Si dangling bond (backed by three N) after S addition, near the SiO2/Si3N4 interface, 6.8 Å into the amorphous Si3N4 from interface 1
functional: HSE06 hybrid DFT
remark: one site in one model; shallow levels aren't counted; a lower structure may be missing; the passivant also bonds to other atoms; the passivant doesn't stay bonded at the defect; the defect moves or rebonds away from this site; its rebonding leaves an atom further out short of a bond
stable charge state at the a-Si3N4 VBM: 3 e
stable charge state at the CBM of amorphous Si3N4: -3 e